Gd3FeIn (Pm-3m) | PBEsol+U (remark: doubtful) | density of states within about 0.2 eV of the Fermi energy 0.890 states/eV per atom | near-E_F spin polarization 20.47 % | maximum local spin moment 7.091 μ_B
FeTaSc₂ (Imm2, orthorhombic) | r2SCAN | density of states within about 0.2 eV of the Fermi energy 0.562 states/eV per atom | Fermi-surface average of v_F 3.526 10⁵ m/s | Voigt–Reuss–Hill shear modulus 67.43 GPa | Hill Young's modulus E_H 167.8 GPa | Poisson's ratio from the Hill-averaged bulk and shear moduli 0.244 | polycrystalline longitudinal sound velocity 5.155 km/s
MgGaZn₂ (Pmma, orthorhombic), +2% uniaxial strain along [001] | WC | density of states within about 0.2 eV of the Fermi energy 0.320 states/eV per atom
Zn₄FeSc₂Ge₂ (I4/mmm, tetragonal) | vdW-DF2 | density of states within about 0.2 eV of the Fermi energy 0.380 states/eV per atom | near-E_F spin polarization -13.49 % | maximum local spin moment 2.312 μ_B
CuNi₅ (P6̄m2, hexagonal), +0.75% biaxial strain in the (0001) plane | PBEsol | density of states within about 0.2 eV of the Fermi energy 1.737 states/eV per atom | near-E_F spin polarization -78.46 % | maximum local spin moment 0.644 μ_B | E_MCA (positive: easy axis, negative: easy plane) -0.016 meV/atom | uniaxial magnetocrystalline anisotropy constant K_u (positive for easy axis) -0.235 MJ/m³ | M_orb for the most magnetic atomic species 0.046 μ_B
LaNi4Pb (Cmmm), on the lattice of LaNi4Ge | SOGGA | density of states within about 0.2 eV of the Fermi energy 0.593 states/eV per atom
Al₂Fe₃ (Fdd2, orthorhombic), -1.6% biaxial strain in the (010) plane | PBEsol | density of states within about 0.2 eV of the Fermi energy 0.788 states/eV per atom | near-E_F spin polarization -31.61 % | maximum local spin moment 1.996 μ_B | mean in-plane stress (negative in compression) -5.005 GPa
TaB (Cmcm, orthorhombic) | AM05 | density of states within about 0.2 eV of the Fermi energy 0.214 states/eV per atom | Fermi-surface average of v_F 6.532 10⁵ m/s
Al₃Mn₄Hf₂ (P3̄m1, trigonal), on the lattice of Ti2Mn4Al3 | SCAN | density of states within about 0.2 eV of the Fermi energy 0.406 states/eV per atom | near-E_F spin polarization -99.41 % | maximum local spin moment 1.573 μ_B
PdCo₇ (P6̄m2, hexagonal) | vdW-DF-cx | density of states within about 0.2 eV of the Fermi energy 0.864 states/eV per atom | near-E_F spin polarization -63.90 % | maximum local spin moment 1.648 μ_B
AgF₂ (Immm, orthorhombic) | vdW-DF-cx | density of states within about 0.2 eV of the Fermi energy 0.838 states/eV per atom | Fermi-surface average of v_F 1.475 10⁵ m/s
Al₂Cu₃AgPt₂ (R3m, rhombohedral) | LDA | density of states within about 0.2 eV of the Fermi energy 0.291 states/eV per atom
NiMnSeS (Pmm2, orthorhombic) | rev-vdW-DF2 | density of states within about 0.2 eV of the Fermi energy 0.561 states/eV per atom | Fermi-surface average of v_F 2.978 10⁵ m/s
RhCr (Pmma, orthorhombic), +1.8% shear strain between [010] and [001] | OFR2 | density of states within about 0.2 eV of the Fermi energy 1.023 states/eV per atom | Fermi-surface average of v_F 3.465 10⁵ m/s | strain energy 1.479 meV/atom | τ 2.099 GPa
Pd₂AgY₃Si₂Ge (Amm2, orthorhombic), +2% uniaxial strain along [100] | LAK | density of states within about 0.2 eV of the Fermi energy 0.538 states/eV per atom
Bi₄AuPd₃Sr₂ (P4̄m2, tetragonal) | HSE06 | density of states within about 0.2 eV of the Fermi energy 0.380 states/eV per atom